Calculated properties

Q: What does EAM (force field) give for TiPtAuAg [I-4m2]?
A: The elastic constant C44 is 49.73 GPa, the Poisson's ratio (Hill average) is 0.398, the longitudinal speed of sound in a polycrystal is 3.710 km/s, the transverse speed of sound in a polycrystal is 1.524 km/s and the elastic Debye temperature is 201.9 K.

Q: What does M06-HF give for YSbO3 [R3m] (in the InSbO3 lattice)?
A: The theoretical smallest direct gap is 10.80 eV.

Q: What does PBEsol give for Mn3Pb [P4mm] (on the lattice of Mn3Sn)?
A: The mean distance to the nearest neighbour is 2.582 Å and the mean distance from the Pb site to its 12 nearest neighbours is 2.696 Å.

Task: estimate the PBEsol+DMFT result for VCoSi [F-43m].
Answer: largest lasting moment of a d shell in the paramagnet 0.000 μB and largest instantaneous moment of a d shell 1.831 μB